(-111)-oriented monoclinic HfO2 after surface hydroxylation (2.3 × 10¹⁴ terminal and 2.3 × 10¹⁴ bridging OH groups/cm²), F atom (bonded to C, and to Hf of the surface) of intact adsorbed hexafluoroacetylacetone (enol), coverage 0.76 per nm² by r²SCAN on r²SCAN+rVV10 geometries (remark: at best metastable, as a reacted form is lower; a bond of the surface opens) → Bader charge of F (ground state) -0.68 e, Bader charge of F (with the core hole, counting its charge) 0.03 e, adsorbate's gain of Bader electrons with the core hole (which overstates the charge transfer) 0.12
Sn on Ga's site with added H near the interface of amorphous SiO2 on amorphous InGaZnO4 (model 2), 6.3 Å into the amorphous InGaZnO4 from interface 1 by r²SCAN (remark: one site in one model; this method missed its lab check) → O-H bond length (charge state +2) 0.980 Å, harmonic O-H stretch wavenumber (charge state +2) 3433 cm-1, anharmonic O-H stretch wavenumber (charge state +2) 3165 cm-1, harmonic O-D stretch wavenumber (charge state +2) 2499 cm-1, anharmonic O-D stretch wavenumber (charge state +2) 2359 cm-1
TiAl3 (I4/mmm), Ni on Al's site, the lowest of the inequivalent sites by r²SCAN (remark: not checked against measurements) → solution energy (against bulk Ni and bulk Al) 0.59 eV
gaseous Zr(NMe2)(OH)3, name: (dimethylamido)trihydroxozirconium by r²SCAN-D4//ωB97X-D3(BJ) (remark: not checked against measurements) → vertical ionization energy 7.76 eV, adiabatic ionization energy 7.15 eV
five-coordinate site of α-AlF3(01-12), reaction AlCl* + 2 F* → Al vacancy + AlF2Cl(g) at a top Al atom (originally bonded to 5 F), 1.92 nm² cell by HSE06-D3(BJ)//r²SCAN+rVV10 (remark: not checked against measurements; a state may be metastable) → desorption energy of the etch product 4.49 eV
a-SiO2 with a surface OH coverage of 4.1 per nm², reaction OH* + APTES → C9H22NO3Si* + H2O (APTES = (3-aminopropyl)triethoxysilane), 1.45 nm² cell by optB88-vdW//r²SCAN+rVV10 (remark: r2SCAN+rVV10 missed its lab check on barriers; a lower path may exist; one patch of a glass that a learned potential made; the slab has a lower form) → activation barrier (from the adsorbed state) 1.60 eV, transition-state energy (relative to the separated reactants) -0.43 eV
N_O in amorphous Ga-Zn oxide (Ga:Zn = 1:2), at an O site originally bonded to Zn at 1.90 Å, Zn at 1.92 Å, Zn at 1.95 Å, Zn at 2.04 Å by HSE06 (relaxed in HSE06) (remark: a learned potential made the glass; not checked against measurements, and a related check on crystals missed; one site in one model) → effective correlation energy U 0.37 eV
CF3C(O)O(a) → CF3(a) + CO2(a) on the rhodium (111) surface by harmonic transition-state theory on r²SCAN+rVV10//rev-vdW-DF2 (remark: the same calculation in rev-vdW-DF2 missed its lab check on barriers; the slab's lower magnetic state isn't used) → log10 of the forward rate constant in s⁻¹ (200 °C) -4.8, log10 of the forward rate constant in s⁻¹ (300 °C) -1.7, log10 of the forward rate constant in s⁻¹ (400 °C) 0.6, log10 of the backward rate constant in s⁻¹ (300 °C, per site at unit coverages) -3.3
a-TiO2 with a surface OH coverage of 4.1 per nm², reaction O-[C6H11]* + Hf(NMe2)4 → O-Hf(NMe2)3* + [C6H11]NMe2 (Hf(NMe2)4 = tetrakis(dimethylamido)hafnium) at a full inhibitor layer of 3-hexyne (bound by hexyne + H* → C6H11*; 2.7 per nm²), 1.46 nm² cell, gas at 10 Pa by transition-state theory on HSE06-D3(BJ)//r²SCAN+rVV10 (remark: not checked against measurements; one patch of a glass that a learned potential made; with estimated vibrations) → log10 of the net rate per site in s⁻¹, ignoring competing reactions (150 °C) -11.4, log10 of the net rate per site in s⁻¹, ignoring competing reactions (250 °C) -10.4, log10 of the net rate per site in s⁻¹, ignoring competing reactions (350 °C) -9.8
the transition state for diffusion of B into the Al-terminated RuAl(100) surface, 1.4 B atoms/nm², between its most stable site on the surface and that up to 2.15 Å deep by rev-vdW-DF2 → height of B above the clean surface's top atoms -1.57 Å, distance from B to the nearest Ru 1.92 Å, distance from B to the nearest Al 1.98 Å, Bader charge of B -0.60 e
Langmuir–Hinshelwood reaction between Mo(NH2)Br2* and H* giving Mo(NH2)Br* and HBr* on Mo/N-terminated beta-Mo2N(001) by harmonic transition-state theory on RPBE//rev-vdW-DF2 (remark: close to its periodic image, so may depend on the cell's size; no saddle, and the path may rise further) → log10 of the forward rate constant in s⁻¹ (200 °C, per site at unit coverages) -9.2, log10 of the forward rate constant in s⁻¹ (300 °C, per site at unit coverages) -5.2, log10 of the forward rate constant in s⁻¹ (400 °C, per site at unit coverages) -2.4
gas-phase reaction TaCl4(NiPr2) → TaHCl4 + iPrN=CMe2 by transition-state theory on ωB97M(2)//PBE0-D3(BJ) (remark: not checked against measurements; the saddle lies below the separated products) → log10 of the high-pressure rate constant in s⁻¹ (200 °C) -7.7, log10 of the high-pressure rate constant in s⁻¹ (300 °C) -4.1, log10 of the high-pressure rate constant in s⁻¹ (400 °C) -1.5